Simulation summary

crystal  system  functional  remark  result
the reaction CH3OH* → CH3* + OH* on Rh(111) precovered with 1.9 (MeCp) per nm²  1.57 nm² cell  harmonic transition-state theory on rev-vdW-DF2  this method missed its lab check on clean surfaces' barriers  log10 of the forward rate constant in s⁻¹ (200 °C) -8.2; log10 of the forward rate constant in s⁻¹ (300 °C) -4.7; log10 of the forward rate constant in s⁻¹ (400 °C) -2.2; log10 of the backward rate constant in s⁻¹ (300 °C, per site at unit coverages) -5.9; log10 of the reaction probability per collision from the gas (300 °C, if the layer doesn't block it) -15.4
the reaction H2* → 2 H* on Ir(211) precovered with 9.1 H per nm²  1.09 nm² cell  harmonic transition-state theory on optB88-vdW//rev-vdW-DF2  the same calculation in rev-vdW-DF2 missed its lab check on clean surfaces' barriers; a stray imaginary mode, so a lower structure may lie near; the saddle is mainly another motion than the bond's breaking  log10 of the forward rate constant in s⁻¹ (200 °C) 9.4; log10 of the forward rate constant in s⁻¹ (300 °C) 9.7; log10 of the forward rate constant in s⁻¹ (400 °C) 9.8; log10 of the backward rate constant in s⁻¹ (300 °C, per site at unit coverages) 7.7; log10 of the reaction probability per collision from the gas (300 °C, if the layer doesn't block it) -1.1
bond cleavage in HCHO* yielding CH2* and O* on the (110) facet of Mo after preadsorption of 2.3 C5H4Et per nm²  slab cell with a surface area of 1.75 nm²  harmonic transition-state theory on r2SCAN+rVV10//rev-vdW-DF2  the same calculation in rev-vdW-DF2 missed its lab check on clean surfaces' barriers  log10 of the forward rate constant in s⁻¹ (200 °C) 7.8; log10 of the forward rate constant in s⁻¹ (300 °C) 8.8; log10 of the forward rate constant in s⁻¹ (400 °C) 9.4; log10 of the backward rate constant in s⁻¹ (300 °C, per site at unit coverages) -7.0
reaction CH3OH* → CH3* + OH* on Ru(0001) precovered with 1.3 dmbd per nm²  1.59 nm² cell, dmbd: 2,3-dimethylbutadiene  harmonic transition-state theory on RPBE//rev-vdW-DF2  only an estimate, as no saddle converged  log10 of the forward rate constant in s⁻¹ (200 °C) -1.3; log10 of the forward rate constant in s⁻¹ (300 °C) 1.2; log10 of the forward rate constant in s⁻¹ (400 °C) 2.9; log10 of the backward rate constant in s⁻¹ (300 °C, per site at unit coverages) -4.0; log10 of the reaction probability per collision from the gas (300 °C, if the layer doesn't block it) -15.6
surface reaction AlCl3(a) → AlCl2(a) + Cl(a) on the Al termination of θ-CuAl2(001) in the presence of preadsorbed I (6.8 atoms per nm²)  slab cell with a surface area of 1.46 nm²  harmonic transition-state theory on optB88-vdW//rev-vdW-DF2  the same calculation in rev-vdW-DF2 missed its lab check on clean surfaces' barriers; the surface itself rearranges; the saddle has no imaginary mode on a rigid slab; the layer rearranges into a higher form than its reference, and a lower one may exist; may be too fast, as any rise to the separated fragments isn't counted  log10 of the forward rate constant in s⁻¹ (200 °C) 0.5; log10 of the forward rate constant in s⁻¹ (300 °C) 2.4; log10 of the forward rate constant in s⁻¹ (400 °C) 3.8
surface dissociation step SiH2* + * → SiH* + H* on Co/Si-terminated CoSi2(110)  -  harmonic transition-state theory on rev-vdW-DF2  this method missed its lab check on barriers; the saddle has no imaginary mode on a rigid slab  log10 of the forward rate constant in s⁻¹ (200 °C) 12.9; log10 of the forward rate constant in s⁻¹ (300 °C) 12.9; log10 of the forward rate constant in s⁻¹ (400 °C) 12.9; log10 of the backward rate constant in s⁻¹ (300 °C, per site at unit coverages) 9.7
the reaction Ni(acac)2* → Ni(acac)* + acac* on Al/Ni-terminated NiAl(110) precovered with 11.0 H per nm²  1.64 nm² cell, acac: acetylacetonate  harmonic transition-state theory on r2SCAN+rVV10//rev-vdW-DF2  the same calculation in rev-vdW-DF2 missed its lab check on clean surfaces' barriers; the saddle has no imaginary mode on a rigid slab; DFT didn't follow the whole path; the saddle is mainly another motion than the bond's breaking; may be too fast, as any rise to the separated fragments isn't counted  log10 of the forward rate constant in s⁻¹ (200 °C) 4.4; log10 of the forward rate constant in s⁻¹ (300 °C) 5.9; log10 of the forward rate constant in s⁻¹ (400 °C) 7.0; log10 of the reaction probability per collision from the gas (300 °C, if the layer doesn't block it) 0.0
reaction Ti(C6H6)2* → Ti(cyclo[CCHCHCHCHCH])(C6H6)* + H* on Si-terminated C54-TiSi2(111) precovered with 7.7 CH3 per nm²  slab cell with a surface area of 1.82 nm²  harmonic transition-state theory on r2SCAN+rVV10//rev-vdW-DF2  the same calculation in rev-vdW-DF2 missed its lab check on clean surfaces' barriers; the surface itself rearranges; the layer rearranges into a higher form than its reference, and a lower one may exist; the barrier may be too low, as DFT didn't follow the whole path; may be too fast, as any rise to the separated fragments isn't counted  log10 of the forward rate constant in s⁻¹ (200 °C) -12.9; log10 of the forward rate constant in s⁻¹ (300 °C) -8.7; log10 of the forward rate constant in s⁻¹ (400 °C) -5.8; log10 of the reaction probability per collision from the gas (300 °C, if the layer doesn't block it) -20.6
the reaction SiF2(CH3)2* → SiF(CH3)2* + F* on Pt(111)  -  harmonic transition-state theory on r2SCAN+rVV10//rev-vdW-DF2  the same calculation in rev-vdW-DF2 missed its lab check on barriers  log10 of the forward rate constant in s⁻¹ (200 °C) -0.2; log10 of the forward rate constant in s⁻¹ (300 °C) 2.0; log10 of the forward rate constant in s⁻¹ (400 °C) 3.5; log10 of the backward rate constant in s⁻¹ (300 °C, per site at unit coverages) 11.2; log10 of the reaction probability per collision from the gas (300 °C) -9.2
CH3 ligand loss (Al(Me-amd)(CH3)* → Al(Me-amd)* + CH3*) on RuAl(110) with mixed Al/Ru termination  Me-amd: N,N'-dimethylacetamidinate  harmonic transition-state theory on RPBE//rev-vdW-DF2  -  log10 of the forward rate constant in s⁻¹ (200 °C) 13.0; log10 of the forward rate constant in s⁻¹ (300 °C) 13.1; log10 of the forward rate constant in s⁻¹ (400 °C) 13.1; log10 of the backward rate constant in s⁻¹ (300 °C, per site at unit coverages) 9.6
dissociation of C2H5* into C2H4* and H* on the Si-terminated HfSi(210) surface (lattice parameters b < c < a)  -  harmonic transition-state theory on r2SCAN+rVV10//rev-vdW-DF2  the same calculation in rev-vdW-DF2 missed its lab check on barriers  log10 of the forward rate constant in s⁻¹ (200 °C) 9.3; log10 of the forward rate constant in s⁻¹ (300 °C) 10.0; log10 of the forward rate constant in s⁻¹ (400 °C) 10.5; log10 of the backward rate constant in s⁻¹ (300 °C, per site at unit coverages) 10.0
the reaction SiH2Cl2* → SiHCl2* + H* on Ni-terminated δ-Ni2Si(100) (axes b < a < c) precovered with 13.4 Si per nm²  1.05 nm² cell  harmonic transition-state theory on optB88-vdW//rev-vdW-DF2  the same calculation in rev-vdW-DF2 missed its lab check on clean surfaces' barriers; the surface itself rearranges  log10 of the forward rate constant in s⁻¹ (200 °C) 5.4; log10 of the forward rate constant in s⁻¹ (300 °C) 6.6; log10 of the forward rate constant in s⁻¹ (400 °C) 7.4; log10 of the backward rate constant in s⁻¹ (300 °C, per site at unit coverages) -3.4; log10 of the reaction probability per collision from the gas (300 °C) -4.9